Simulation summary

compound & symmetry & case & functional & remark & d(Zr–N) of the most stretched bond at tensile strain ε = 20% [Å] & d(Zr–N) of the most stretched bond at tensile strain ε = 22.5% [Å] & d(Zr–N) of the most stretched bond at tensile strain ε = 25% [Å] & d(Zr–N) of the most stretched bond at tensile strain ε = 27.5% [Å] & d(Zr–N) of the most stretched bond at tensile strain ε = 30% [Å] & d(Zr–N) of the most stretched bond at tensile strain ε = 32.5% [Å] \\
\hline
ZrN & Fm$\bar{3}$m & under a constant hydrostatic tension of 2 GPa, in tension along [111], other stresses relaxed, stress and strain counted from the hydrostatic state & r²SCAN & past the first instability in r2SCAN & 2.411 & 2.431 & 2.452 & 2.473 & 2.495 & 2.518 \\